First-principles data

crystal & space group & functional & colour CIELAB (L*) & colour CIELAB (a*) & colour CIELAB (b*) & colour CIELAB (C*) \\
\hline
YZn2Ga & Amm2 & r2SCAN meta-GGA & 80 & -1 & -1 & 1 \\
GaSiP₃ & Pnma & r2SCAN meta-GGA & 74 & -1 & -1 & 2 \\
YHgIn₂ & P4/mmm & r2SCAN meta-GGA & 89 & -2 & 3 & 3 \\
La₂PdAuGe₂ & P6̄m2 & r2SCAN meta-GGA & 66 & 14 & -3 & 15 \\
La₇Ir₅ & C2/m & r2SCAN meta-GGA & 76 & -1 & 1 & 2 \\
ordered La₃IrSe₀.₅S₁.₅ & C2/m & r2SCAN+rVV10 & 59 & -4 & -12 & 13 \\
CaNi₃AgB & P6/mmm & r2SCAN meta-GGA & 80 & -2 & 2 & 2 \\
SrMgAg & P6̄2m & r2SCAN meta-GGA & 87 & 0.00 & 4 & 4 \\
Ba4AgIn2 & I4/mmm & r2SCAN meta-GGA & 73 & 6 & 5 & 7 \\
K3Ag2F7 & Ccce & r2SCAN meta-GGA & 74 & 5 & 89 & 89 \\
Mg₇Pd & R3̄m & r2SCAN meta-GGA & 93 & -1 & 0.00 & 1 \\
MgNi₂Ge & Cmcm & r2SCAN meta-GGA & 78 & -2 & 11 & 11 \\
TaNb₂Mo & I4/mmm & r2SCAN meta-GGA & 79 & 2 & -1 & 3 \\
Mg6AgZn5 & Cmmm & r2SCAN meta-GGA & 93 & 5 & 2 & 5 \\
TaPd₂Ag & P4/mmm & r2SCAN meta-GGA & 79 & -1 & 10 & 10 \\
Nb₂RhCu & P4/mmm & r2SCAN meta-GGA & 85 & 2 & 12 & 13 \\
Sc3Au2Zn9 & Immm & r2SCAN meta-GGA & 80 & 3 & 10 & 10 \\
Ca₃Ga₂Si₂ & Immm & r2SCAN meta-GGA & 71 & -1 & -2 & 2 \\
SrAg₆Zn₂ & P4/mmm & r2SCAN meta-GGA & 93 & -1 & 3 & 3 \\
Ba2CuZn3 & Fmmm & r2SCAN meta-GGA & 87 & -3 & 12 & 13 \\
VFeNi2 & P4/mmm & r2SCAN meta-GGA & 85 & -3 & 2 & 3 \\
La₅Rh₂Pd₂ & Cmce & r2SCAN meta-GGA & 78 & 1 & 2 & 2 \\
LiScPtAl & F4̄3m & r2SCAN meta-GGA & 74 & -10 & -1 & 10 \\
Ba₂Pd₄Ge₃Bi & P4̄m2 & r2SCAN meta-GGA & 80 & 0.00 & 24 & 24 \\
Ca₂RhSn₂ & C2/m & r2SCAN meta-GGA & 74 & 0.00 & 1 & 1 \\
BaIrIn₆ & P4/mmm & r2SCAN meta-GGA & 79 & 1 & -4 & 4 \\
Mn₂NiCuSb₂ & R3m & r2SCAN meta-GGA & 71 & -1 & -9 & 10 \\
Rh₃Al & I4/mmm & r2SCAN meta-GGA & 84 & 3 & 1 & 3 \\
kappa-Zr₉Mo₄Ni & - & r2SCAN meta-GGA & 81 & 1 & 2 & 2 \\
SrCoNi & Imma & r2SCAN meta-GGA & 79 & 0.00 & 6 & 6 \\
Ca2Pd4Sn3 & Cmce & r2SCAN meta-GGA & 80 & 2 & 14 & 14 \\
Ba₆Sn₂NS & Fm3̄m & r2SCAN+rVV10 & 67 & -2 & -5 & 6 \\